Computed values

amorphous ternary oxide containing gallium and zinc in a mole ratio of 1 to 2, H atom (of a hydroxyl; nearest O at 1.008 and 1.58 Å; its O has Ga at 1.91 Å (which has 4 O), Zn at 1.96 Å (3 O), Zn at 2.18 Å (5 O)) at an O vacancy holding two H (charge +2; as one H on metal and a hydroxyl; the missing O was bonded to 1 Ga and 3 Zn; nearest metals Zn at 1.7 Å, Zn at 2.0 Å, Zn at 2.9 Å, Ga at 3.0 Å and Zn at 3.1 Å)
functional: LAK on r2SCAN geometries
remark: such values missed their lab check, which had only other elements; a learned potential made the glass; includes a lasting rearrangement of the glass
quadrupole coupling C_Q of ²H: 0.173 MHz
field-gradient asymmetry η: 0.07

amorphous ternary oxide containing gallium and zinc in a mole ratio of 5 to 1, H atom (neighbours Zn at 1.71 Å (which has 4 O), Ga at 1.74 Å (4 O); nearest O at 2.37 and 2.50 Å) at interstitial H (charge -1; as H on metal; nearest metals Zn at 1.7 Å, Ga at 1.7 Å, Zn at 2.5 Å, Ga at 2.9 Å and Ga at 3.1 Å)
functional: r2SCAN
remark: such values missed their lab check, which had only other elements; a learned potential made the glass; usually not the lowest form at this charge; the sign means little, as η is near 1
quadrupole coupling C_Q of ²H: 0.044 MHz
field-gradient asymmetry η: 0.90

non-crystalline In–Ga–Zn oxide with [In]:[Ga]:[Zn] = 3:1:2, H atom (neighbours Zn at 1.75 Å (which has 3 O), Zn at 1.94 Å (4 O), Zn at 2.05 Å (4 O); nearest O at 2.58 and 2.76 Å) at an O vacancy holding one H (charge -1; as H on metal; the missing O was bonded to 1 In and 3 Zn; nearest metals Zn at 1.7 Å, Zn at 1.9 Å, In at 2.0 Å, Zn at 2.1 Å and Zn at 3.3 Å)
functional: HSE06 on r2SCAN geometries
remark: such values missed their lab check, which had only other elements; a learned potential made the glass; it may ionize in a larger cell; metals trap two of the electrons, and in HSE06 such forms are almost never as stable as charge +1
quadrupole coupling C_Q of ²H: 0.045 MHz
field-gradient asymmetry η: 0.51

amorphous ternary oxide containing gallium and zinc in a mole ratio of 1 to 5, H atom (of a hydroxyl; nearest O at 0.971 and 2.17 Å; its O has Ga at 1.87 Å (which has 4 O), Zn at 2.16 Å (5 O)) at interstitial H (charge -1; as a hydroxyl; nearest metals Ga at 2.3 Å, Zn at 2.6 Å, Zn at 2.7 Å, Ga at 2.7 Å and Ga at 3.4 Å)
functional: HSE06 on r2SCAN geometries
remark: such values missed their lab check, which had only other elements; a learned potential made the glass; metals trap two of the electrons, and in HSE06 such forms are almost never as stable as charge +1
quadrupole coupling C_Q of ²H: 0.284 MHz
field-gradient asymmetry η: 0.05

amorphous In-Ga-Zn oxide (In:Ga:Zn = 2:3:1), H atom (neighbours Ga at 1.53 Å (which has 3 O); nearest O at 2.59 and 2.81 Å) at an O vacancy with one H 2.5 Å away (charge -1; as H on metal; the missing O was bonded to 2 Ga and 1 Zn; the metals nearest to the vacant site are Ga at 1.4 Å, Zn at 1.6 Å, Ga at 2.9 Å, Ga at 3.4 Å and Zn at 3.4 Å)
functional: LAK on r2SCAN geometries
remark: such values missed their lab check, which had only other elements; a learned potential made the glass; metals trap two of the electrons, and in HSE06 such forms are almost never as stable as charge +1
quadrupole coupling C_Q of ²H: 0.086 MHz
field-gradient asymmetry η: 0.04

non-crystalline In–Ga–Zn oxide with [In]:[Ga]:[Zn] = 3:2:1, H atom (of a hydroxyl; nearest O at 0.972 and 2.48 Å; its O has Ga at 2.04 Å (which has 5 O), In at 2.22 Å (6 O), In at 2.41 Å (6 O)) at interstitial H (charge +1; as a hydroxyl; nearest metals Ga at 2.5 Å, In at 2.6 Å, In at 2.8 Å, In at 3.1 Å and In at 3.3 Å)
functional: LAK on r2SCAN geometries
remark: such values missed their lab check, which had only other elements; a learned potential made the glass
quadrupole coupling C_Q of ²H: 0.280 MHz
field-gradient asymmetry η: 0.05

amorphous ternary oxide containing indium and gallium in a mole ratio of 1 to 5, H atom (of a hydroxyl; nearest O at 1.018 and 1.58 Å; its O has Ga at 1.89 Å (which has 4 O), Ga at 1.90 Å (4 O)) at interstitial H (charge +1; as a hydroxyl; nearest metals Ga at 2.3 Å, Ga at 2.5 Å, Ga at 2.6 Å, Ga at 3.0 Å and Ga at 3.2 Å)
functional: LAK on r2SCAN geometries
remark: such values missed their lab check, which had only other elements; a learned potential made the glass
quadrupole coupling C_Q of ²H: 0.154 MHz
field-gradient asymmetry η: 0.18

non-crystalline In–Ga–Zn oxide with [In]:[Ga]:[Zn] = 3:1:1, H atom (of a hydroxyl; nearest O at 0.981 and 1.93 Å; its O has Ga at 1.96 Å (which has 6 O), In at 2.14 Å (5 O)) at an O vacancy holding two H (charge +2; as one H on metal and a hydroxyl; the missing O was bonded to 2 In and 1 Ga; nearest metals Ga at 1.7 Å, In at 2.3 Å, In at 2.9 Å, In at 3.3 Å and Zn at 3.4 Å)
functional: HSE06 on r2SCAN geometries
remark: such values missed their lab check, which had only other elements; a learned potential made the glass; includes a lasting rearrangement of the glass
quadrupole coupling C_Q of ²H: 0.244 MHz
field-gradient asymmetry η: 0.11